DFT results

- bare (111) face of copper, inhibitor layer of trimethylamine (bound by NMe3 → C3H8N* + ½ H2), cell footprint 1.48 nm²: optB88-vdW//r²SCAN+rVV10 (remark: r2SCAN+rVV10 missed its lab check on layers' densities and losses; the full layer is unfavourable at 200 °C and 100 Pa; this layer may not form) differential reaction energy per molecule between coverages of 2 and 2.7 nm⁻² 0.45 eV, differential reaction energy per molecule between coverages of 2.7 and 3.4 nm⁻² 0.96 eV
- Mo(110) (clean surface), ordered monolayer of the alkyne C20H38 (R-C≡CH → RCC* + ½ H2, R = octadecyl): rev-vdW-DF2 (remark: not checked against measurements; a small difference, which magnifies errors) grafting energy per additional molecule between grafting densities of 3.58 and 4.09 nm⁻² (negative = favourable) -4.1 eV, grafting energy per additional molecule between grafting densities of 4.09 and 4.77 nm⁻² (negative = favourable) -4.9 eV
- dried a-SiO2 with strained, exposed Si sites and 1.4 free OH/nm², inhibitor layer of (dimethylamino)trimethylsilane (bound by SiMe3(NMe2) → SiC3H9* + C2H6N*, opening a bond of the surface), cell footprint 1.45 nm²: HSE06-D3(BJ)//r²SCAN+rVV10 (remark: r2SCAN+rVV10 missed its lab check on layers' densities and losses; one more molecule would fit; one patch of a glass that a learned potential made; the slab has a lower form) differential reaction energy per molecule between coverages of 0 and 0.7 nm⁻² -3.79 eV, differential reaction energy per molecule between coverages of 0.7 and 1.4 nm⁻² -1.76 eV
- bare (110) face of tungsten, inhibitor layer of acetone (bound by acetone → C3H5O* + ½ H2), cell footprint 1.48 nm²: optB88-vdW//r²SCAN+rVV10 (remark: r2SCAN+rVV10 missed its lab check on layers' densities and losses) differential reaction energy per molecule between coverages of 4.7 and 5.4 nm⁻² 0.12 eV
- pristine (0001) face of the α polymorph of Al2O3, ordered monolayer of the phosphonic acid C12H24F3O3P (R-PO(OH)2 → RPO3H* + H*, R = 12,12,12-trifluorododecyl, H* on a surface anion): r²SCAN+rVV10 on rev-vdW-DF2 geometries (remark: not checked against measurements; a small difference, which magnifies errors; at one density or more, includes a rearrangement of the surface; at one density or more, protons moved, so the layer isn't quite the equation's product) grafting energy per additional molecule between grafting densities of 3.41 and 3.83 nm⁻² (negative = favourable) -3.4 eV
- amorphous HfO2 with 6.7 OH/nm², inhibitor layer of ethanol (bound by EtOH + OH* → C2H5O* + H2O), cell footprint 1.19 nm²: optB88-vdW//r²SCAN+rVV10 (remark: r2SCAN+rVV10 missed its lab check on layers' densities and losses; one patch of a glass that a learned potential made) differential reaction energy per molecule between coverages of 5 and 5.9 nm⁻² -0.02 eV, differential reaction energy per molecule between coverages of 5.9 and 6.7 nm⁻² 0.91 eV
- Ru(0001) (clean surface), ordered monolayer of the amine C4H11N (R-NH2 → RNH2*, R = butyl): r²SCAN+rVV10 on rev-vdW-DF2 geometries (remark: not checked against measurements; a small difference, which magnifies errors) grafting energy per additional molecule between grafting densities of 3.97 and 4.54 nm⁻² (negative = favourable) -0.7 eV, grafting energy per additional molecule between grafting densities of 4.54 and 5.29 nm⁻² (negative = favourable) -1.2 eV
- unfunctionalized Cu2O(111), ordered monolayer of the phosphonic acid C7H9O3P (R-PO(OH)2 → RPO3H* + H*, R = benzyl, H* on a surface anion): r²SCAN+rVV10 on rev-vdW-DF2 geometries (remark: not checked against measurements; a non-stoichiometric surface may be more stable; a small difference, which magnifies errors; at one density or more, not every molecule is bonded to the surface; at one density or more, protons moved, so the layer isn't quite the equation's product; at one density or more, includes a rearrangement of the surface) grafting energy per additional molecule between grafting densities of 3.23 and 4.84 nm⁻² (negative = favourable) -1.6 eV